Calculated properties

When CsMgSb₃Zn₃ (Pmm2, no. 25) is calculated with HSE06, the calculated band gap is 0.00 eV.
We ran PBEsol on N₃VW₂ (Cm, no. 8) and found that its density of states within about 0.2 eV of the Fermi level is 0.504 states/eV per atom, its shear modulus (Hill average) is 230.1 GPa, its Young's modulus (Hill average) is 577.2 GPa, its Drude plasma energy (mean over directions) is 6.342 eV, its resistivity times mean free path, ρλ (mean over directions) is 6.684 10⁻¹⁶ Ω m² and its Poisson's ratio (Hill average) is 0.254.
We ran r2SCAN on Hf₂In₂N (R3̄m, no. 166) (P = 4 GPa) and found that its lowest optical phonon at the zone centre (negative if imaginary) is 58.26 cm⁻¹.
We ran SG4 on Sc2ZnAl (P4/mmm) and found that its volume is 18.5 Å³ per atom.
When GaIn₃P₂Sb₂ (C2, no. 5) is calculated with PBEsol, the lowest optical phonon at the zone centre (negative if imaginary) is 48.69 cm⁻¹.
When InO₂Sc (R3̄m, no. 166) is calculated with LDA, the volume is 14.9 Å³ per atom.
When LaAuZnAs2 (P3m1) is calculated with LDA, the formation energy is -0.69 eV per atom.
When As₂BGa₂InP₂ (Cm, no. 8) is calculated with PBEsol, the longitudinal speed of sound in a polycrystal is 5.440 km/s, the transverse speed of sound in a polycrystal is 3.143 km/s and the elastic Debye temperature is 381.7 K.
When BeZnSnPbAs4 (I-4) is calculated with r2SCAN, the formation energy is -0.19 eV per atom.
When Br₄ClIIn₂ (P1, no. 1) is calculated with MS0 (remark: doubtful: it includes the strain energy of another functional's geometry), the formation energy is -0.94 eV per atom.
When AuGaSrZn₂ (Imm2, no. 44) is calculated with OFR2, the formation energy is -0.44 eV per atom.
We ran r2SCAN+D3(BJ) on Ga₂STe (P6₃mc, no. 186) (ε_biax = +0.8% in the (0001) plane) (remark: without LO-TO splitting) and found that its highest zone-center phonon frequency is 308 cm⁻¹.